A Cl atom (bonded to 3 Y of the surface) of reacted HCl (split into Cl (on Y) and H (on O)) on bare bixbyite Y2O3(111) (coverage 0.52 per nm²) was studied in r²SCAN+rVV10 (remark: other products may be lower), where its length of the shortest bond from chlorine to surface yttrium equals 2.86 angstrom, its maximum bond length r_max(Cl–Y_surf) equals 3.02 angstrom and its perpendicular height above the outermost heavy atom of the adsorbate-free substrate equals 0.9 angstrom.